Computed values

| Crystal | Case | Functional | Remark | V_bi at D = 0 (top electron barrier minus bottom) [V] |
|---|---|---|---|---|
| shorted metal-ferroelectric-metal structure of Pca2_1 Hf0.5Zr0.5O2(001) with Mo(110) as top and bottom electrodes | 8 cation planes thick, ordered alloy, bcc Mo strained to fit the film, abrupt single-domain model, polarization counted from cubic fluorite, with Y in place of all the outermost cations and 1/2 O removed for each outermost cation at its top interface | RPBE on r2SCAN+rVV10 geometries | not checked against measurements; such voltages were far off in lab checks, mostly with the wrong sign | 0.73 |
| shorted metal-ferroelectric-metal structure of Pca2_1 Hf0.5Zr0.5O2(001) with W(110) as top and bottom electrodes | 8 cation planes thick, ordered alloy, bcc W strained to fit the film, abrupt single-domain model, polarization counted from cubic fluorite, with 1/2 O removed and 1/2 N added for each outermost cation at its top interface | RPBE on r2SCAN+rVV10 geometries | not checked against measurements; such voltages were far off in lab checks, mostly with the wrong sign | -0.24 |
| a shorted capacitor of wurtzite Al0.67Sc0.33N (0001) between Pt(111) electrodes | 8 cation planes thick, ordered alloy with zigzag chains of the rarer cation, fcc Pt strained to fit the film, abrupt single-domain model, with 1/3 H added for each outermost cation at its top interface | r2SCAN+rVV10 | not checked against measurements; such voltages were far off in lab checks, mostly with the wrong sign | 0.04 |
| polar Pca2_1 Hf0.5Zr0.5O2(001) slab between the Ti faces of two TiN(111) electrodes shorted together | 8 cation planes thick, ordered alloy, rock-salt TiN strained to fit the film, abrupt single-domain model, polarization counted from cubic fluorite, with 1/2 O removed for each outermost cation at its top interface | LDA on r2SCAN+rVV10 geometries | not checked against measurements; such voltages were far off in lab checks, mostly with the wrong sign | 0.14 |
| wurtzite Al0.67Sc0.33N(0001) thin-film capacitor with its top and bottom Al(111) electrodes shorted together | 8 cation planes thick, ordered alloy with zigzag chains of the rarer cation, fcc Al strained to fit the film, abrupt single-domain model, with 2/3 N added for each outermost cation at its top interface | RPBE on r2SCAN+rVV10 geometries | not checked against measurements; an electrode reconstructed; such voltages were far off in lab checks, mostly with the wrong sign | -0.02 |
| shorted capacitor of polar (Pca21) Hf0.5Zr0.5O2 (001) on Ti-ended TiN(111) and under W(110) | 8 cation planes thick, ordered alloy, rock-salt TiN and bcc W strained to fit the film, abrupt single-domain model, polarization counted from cubic fluorite | r2SCAN+rVV10 | not checked against measurements; such voltages were far off in lab checks, mostly with the wrong sign | 0.81 |
| shorted metal-ferroelectric-metal structure of Pca2_1 Hf0.5Zr0.5O2(111) with Ru(0001) as top and bottom electrodes | 6 cation planes thick, ordered alloy, hcp Ru strained to fit the film, abrupt single-domain model, polarization counted from cubic fluorite, with 1 O added for each outermost cation at its top interface | PBEsol on r2SCAN+rVV10 geometries | not checked against measurements; such voltages were far off in lab checks, mostly with the wrong sign | 0.54 |
| a shorted capacitor of wurtzite Al0.67Sc0.33N (0001) between Ti-ended TiN(111) electrodes | 8 cation planes thick, ordered alloy with zigzag chains of the rarer cation, rock-salt TiN strained to fit the film, single domain, with 1/3 N added for each outermost cation at its top interface | r2SCAN+rVV10 | not checked against measurements; the electrode is strained by up to 5.6%; an interface reacted; carriers spilled into the film in r2SCAN+rVV10, so barriers and fields reflect a pinned band edge, not the interface; such voltages were far off in lab checks, mostly with the wrong sign | -0.54 |